Calculated properties

Compound; Symmetry; Functional; Shear sound speed (polycrystalline) [km/s]; Debye temperature (elastic) [K]
GeHfO4; Cmmm, No. 65; revPBE; 3.685; 539.0